## Rb3TiF7 (P4/mbm, #127)
DFT (r2SCAN) results
bulk/shear modulus ratio: 2.15
longitudinal wave velocity: 3.56 km/s
transverse speed of sound: 1.91 km/s
mean sound speed: 2.13 km/s
θD: 244 K
minimum phonon thermal conductivity: 0.61 W/(m·K)

## Cs2K2TeO5 (P42/mnm)
DFT (r2SCAN) results
bulk/shear modulus ratio: 2.23
longitudinal wave velocity: 3.79 km/s
transverse speed of sound: 2.01 km/s
mean sound speed: 2.25 km/s
θD: 245 K
minimum phonon thermal conductivity: 0.58 W/(m·K)

## C2H10Ce2F10N2 (C2/c, #15)
r2SCAN+rVV10 results
bulk/shear modulus ratio: 2.57
longitudinal wave velocity: 4.85 km/s
transverse speed of sound: 2.45 km/s
mean sound speed: 2.75 km/s
θD: 390 K
minimum phonon thermal conductivity: 1.2 W/(m·K)

## Ba2Zr2O5 (Imma, #74)
DFT (r2SCAN) results
remark: metallic, and in good metals electrons carry most of the heat
bulk/shear modulus ratio: 1.55
longitudinal wave velocity: 6.15 km/s
transverse speed of sound: 3.62 km/s
mean sound speed: 4.01 km/s
θD: 468 K
minimum phonon thermal conductivity: 1.1 W/(m·K)